Computed values

Calculations on S substituting for Al at the Σ3 (112)[1-10] symmetric tilt grain boundary in CsCl-type RhAl (substituting for Al 1.3 Å from the boundary plane, one solute atom per 0.87 nm²) with r2SCAN (remark: not checked against measurements) yield an energy of the segregated solute minus that of the solute on a substitutional site in bulk RhAl of -1.37 eV.